Simulation summary

formula	space group	system	theory	remark	result
F-terminated bixbyite In₂O₃(111) (3.4 F nm⁻²)	-	top In atom (originally bonded to 3 O and 3 F) carrying 3 OCH3 (the surface has 3 F fewer), surface unit cell of 1.78 nm²	r2SCAN+rVV10	-	Bader atomic charge of In 1.96 e; sum of the Bader charges of the ligands -1.99 e; outward relaxation of the In atom 0.09 angstrom; shortest bond length between the In atom and the surface 2.13 angstrom; number of remaining In–surface bonds 3
2H-MoTe2	P63/mmc	In on Mo's site	r2SCAN+rVV10	this charge state isn't settled	Bader charge on In for defect charge state q = +2 0.78 e; Bader charge on In for defect charge state q = 0 0.78 e; Bader charge on In for defect charge state q = -1 0.85 e